Computed values

| crystal | symmetry | case | functional | remark | result |
|---|---|---|---|---|---|
| GaN(0001) surface with 3/4 of the topmost Ga atoms terminated by OH and the remaining 1/4 by H2O | - | C atom (in C2H6Al; bonded to 3 H and Al; one of 2 alike) of the adsorbed product of the step O-H* + AlMe3 → O-AlMe2* + CH4, θ = 0.95 nm⁻² | r2SCAN on r2SCAN+rVV10 geometries | the slab has an unscreened polarization field; the surface is metastable, as it has a lower form; the product may have lower forms | Bader atomic charge q(C) in the electronic ground state -0.70 e; Bader charge on core-ionised C, counting the hole's positive charge -1.35 e; screening electrons gained by the adsorbate with the core hole (Bader count, which overstates charge transfer) 0.09; range (max − min) of C 1s shifts over like atoms in the initial-state approximation 0.33 eV |
| bare Co(0001) | - | C atom (bonded to 3 H and Al) of intact adsorbed AlMe2Cl, coverage 1.19 per nm² | r2SCAN on r2SCAN+rVV10 geometries | partly dissociated, with a bond stretched by over 18%; at best metastable, as a reacted form is lower; the hole is probably overscreened in this small cell | Bader charge on core-ionised C, counting the hole's positive charge -1.35 e; screening electrons gained by the adsorbate with the core hole (Bader count, which overstates charge transfer) 0.69 |
| clean In0.5Ga0.5As(110) | - | C atom (bonded to 3 H and Si; one of 2 alike) of intact adsorbed SiMe2(NMe2)2, θ = 0.69 nm⁻² | r2SCAN on r2SCAN+rVV10 geometries | the alloy is an ordered stand-in | Bader atomic charge q(C) in the electronic ground state -0.82 e; Bader charge on core-ionised C, counting the hole's positive charge -1.43 e; screening electrons gained by the adsorbate with the core hole (Bader count, which overstates charge transfer) 0.14; range (max − min) of C 1s shifts over like atoms in the initial-state approximation 0.15 eV |
| α-cristobalite SiO2(101) with 4.9 single silanols per nm² | - | C atom (in a molecule with no bond to the surface; bonded to 3 H and Si; one of 3 alike) of intact adsorbed SiMe3(NH2), coverage 0.61 per nm² | r2SCAN on r2SCAN+rVV10 geometries | - | Bader atomic charge q(C) in the electronic ground state -0.76 e; Bader charge on core-ionised C, counting the hole's positive charge -1.40 e; screening electrons gained by the adsorbate with the core hole (Bader count, which overstates charge transfer) 0.04; range (max − min) of C 1s shifts over like atoms in the initial-state approximation 0.19 eV |
| MoP | P-6m2, no. 187 | C at a vacancy trap on the Mo sublattice, C with 3 P and 1 Mo neighbors | r2SCAN meta-GGA | - | C Bader charge -1.96 e; QTAIM atomic basin volume of C 12.0 Å³ |
| bare monoclinic-phase ZrO2 (-111) substrate | - | C atom (in C4H9S; bonded to 2 H and 2 C; 2.5 Å above the adsorbate-free surface's top heavy atom) of reacted BuSH (split into C4H9S (on Zr) and H (on O)), θ = 0.75 nm⁻² | r2SCAN on r2SCAN+rVV10 geometries | other products may be lower | Bader atomic charge q(C) in the electronic ground state 0.07 e; Bader charge on core-ionised C, counting the hole's positive charge -1.03 e; screening electrons gained by the adsorbate with the core hole (Bader count, which overstates charge transfer) 0.17 |
| amorphous Si3N4 with 4.3 F and 4.3 NH per nm² | - | C atom (bonded to 3 H and Al; one of 2 alike) of intact adsorbed AlMe2Cl, coverage 0.86 per nm² | r2SCAN on r2SCAN+rVV10 geometries | one small patch, and a learned potential made the glass; the surface is metastable, as it has a lower form | Bader atomic charge q(C) in the electronic ground state -0.72 e; Bader charge on core-ionised C, counting the hole's positive charge -1.36 e; screening electrons gained by the adsorbate with the core hole (Bader count, which overstates charge transfer) 0.07; range (max − min) of C 1s shifts over like atoms in the initial-state approximation 0.16 eV |
| clean Ru(0001) surface | - | C atom (bonded to O and 3 C; one of 4 alike) of intact adsorbed Hf(OtBu)4, θ = 0.63 nm⁻² | r2SCAN on r2SCAN+rVV10 geometries | - | Bader atomic charge q(C) in the electronic ground state 0.57 e; Bader charge on core-ionised C, counting the hole's positive charge -0.53 e; screening electrons gained by the adsorbate with the core hole (Bader count, which overstates charge transfer) 0.53; range (max − min) of C 1s shifts over like atoms in the initial-state approximation 0.48 eV |
| clean AlN(10-10) | - | C atom (bonded to 2 F and 2 C; one of 4 alike) of intact adsorbed octafluorocyclobutane, θ = 1.08 nm⁻² | r2SCAN on r2SCAN+rVV10 geometries | - | Bader atomic charge q(C) in the electronic ground state 1.34 e; range (max − min) of C 1s shifts over like atoms in the initial-state approximation 0.44 eV |
| bare monoclinic-phase HfO2 (001) substrate | - | C atom (in C4F4; bonded to 2 C, and to Hf of the surface) of reacted hexafluorobutadiene (split into C4F4 (on Hf and O) and 2 × F (on Hf)), θ = 0.95 nm⁻² | r2SCAN on r2SCAN+rVV10 geometries | the surface is metastable, as it has a lower form; other products may be lower; less sure, as electrons probably drifted into a level that the hole pulls down | Bader charge on core-ionised C, counting the hole's positive charge -1.14 e; screening electrons gained by the adsorbate with the core hole (Bader count, which overstates charge transfer) 0.43 |
| clean Pt(111) surface | - | C atom (in C12H9Co2O6; bonded to 2 C, and to 2 Pt of the surface) of reacted dicobalt hexacarbonyl tert-butylacetylene (split into C12H9Co2O6 (on Pt) and H (on Pt)), θ = 0.94 nm⁻² | r2SCAN on r2SCAN+rVV10 geometries | other products may be lower | Bader atomic charge q(C) in the electronic ground state -0.12 e; Bader charge on core-ionised C, counting the hole's positive charge -1.01 e; screening electrons gained by the adsorbate with the core hole (Bader count, which overstates charge transfer) 1.15 |
| bare TiN(100) | - | C atom (in C4H10Ga; bonded to 3 H and C; one of 2 alike) of the adsorbed product of the step GaEt3 → GaEt2* + Et*, coverage 0.86 per nm² | r2SCAN on r2SCAN+rVV10 geometries | the product may have lower forms | Bader atomic charge q(C) in the electronic ground state 0.01 e; range (max − min) of C 1s shifts over like atoms in the initial-state approximation 0.08 eV |